DFT results

## SrY2Si2 [P4mm]
RPBE results
remark: doubtful: it includes the strain energy of another functional's geometry
formation energy from the elements: -0.29 eV/atom

## Au5In [Pmm2]
MS2 results
remark: doubtful: it includes the strain energy of another functional's geometry
formation energy from the elements: -0.04 eV/atom

## Hf2Ti3O10 [R-3m], at 5 GPa
PBE results
cell length a: 3.495 Å
lattice parameter c: 41.73 Å
ρ_calc: 7.454 g/cc
average nearest-neighbour interatomic distance: 2.064 Å
d_min(Ti–first shell): 1.993 Å
largest Ti–ligand distance in the first coordination shell: 2.117 Å

## rhombohedral In2O3
PBE0@PBE results
calculated electronic band gap: 3.37 eV
experiment: optical gap 3.7 eV (corundum (α))

## GaAlN2 [P3m1], P3m1 order with 33% unlike pairs
PET-OMAD-S (machine-learned potential) results
formation energy from the elements: -1.05 eV/atom

## WMo3S8 [Pmm2], +0.75% biaxial strain in the (010) plane
r²SCAN+D3(BJ) results
conduction-band effective mass: 0.62 m0

## CaMnO3 [P63/mmc]
CHGNet 0.3.0 (machine-learned potential) results
remark: not the ground state
atomic volume: 11.6 Å3/atom

## Al2InGaO6 [R3], -2% biaxial strain in the (0001) plane
PBE results
strain energy E_s: 12.36 meV atom⁻¹
⟨σ_∥⟩ (tension positive): -9.827 GPa

## CuCl2, sheet, -3% uniaxial strain in its plane, at right angles to a shortest lattice vector
PBEsol+U results
remark: doubtful: it relaxed to a cell whose proportions differ from the given one's by over 8%
ionization potential: 7.04 eV

## Ag5CuGaSn [Pmm2], at 7.5 GPa
revPBE results
density of states within about 0.2 eV of the Fermi energy: 0.269 states/eV per atom

## SrMn2As2 [P-3m1], +1.6% biaxial strain in the (0001) plane, other dimensions held
PBE results
remark: doubtful
density of states within about 0.2 eV of the Fermi energy: 0.174 states/eV per atom

## Ba2SrTi3O9 [Cmmm]
LAK results
remark: doubtful: it includes the strain energy of another functional's geometry
formation energy from the elements: -3.48 eV/atom